- In3Al4P4Sb3 (space group R3m): v2-sregTM density of states within about 0.4 eV of the Fermi energy 0.110 states/eV per atom
- Sc3BiO (space group Pm-3m): MACE-MPA-0 (machine-learned potential) (remark: doubtful: the cell is unstable against strain in DFT) aggregate compressional wave velocity V_P 4.718 km/s, transverse sound velocity v_t of the polycrystalline aggregate 2.385 km/s, Debye temperature Θ_D from the average sound velocity 301.3 K
- TbInS2 (space group R-3m): PBEsol calculated band gap E_g 0.00 eV
- InCu2Sb (space group P4/mmm): PET-OMAD-S (machine-learned potential) (remark: without LO-TO splitting) highest phonon wavenumber at q = 0 (without LO–TO splitting) 178 1/cm
- Sc2HfZr3Zn6 (space group I4mm): HSE06 density of states within about 0.4 eV of the Fermi energy 0.488 states/eV per atom
- MgGaSiN3 (space group Cc), +2% biaxial strain parallel to (001): HSE06 calculated direct gap E_g,dir 4.761 eV, orientationally averaged effective hole mass (harmonic average) 1.225 m_e, strain energy E_s 10.78 meV atom⁻¹, average of the two in-plane principal stresses (tension taken as positive) 7.832 GPa
- Mg2ZnO3 (space group I4/mmm), +0.5% biaxial strain parallel to (100): HSE06@PBE calculated band gap E_g 4.26 eV
- AgH4C2N3O2 (space group P21/c): GW (G0W0 from PBEsol) calculated band gap E_g 4.23 eV
- FePd4Ni4 (space group I4/mmm), +3% biaxial strain parallel to (110): PET-OMat-S (machine-learned potential) volume 13.3 Å³/atom
- Pt7Al (space group Fm-3m), on the lattice of Hg7Al: WC calculated band gap E_g 0.00 eV
- Co3Ni2 (space group P-3m1): BEEF-vdW magnetic moment 1.23 μB/atom; vs expt.: Co0.6Ni0.4 (alloy, Fm-3m): saturation moment per atom 1.33 μB
- MoPd3Si5 (space group P3m1): PBEsol volume 15.9 Å³/atom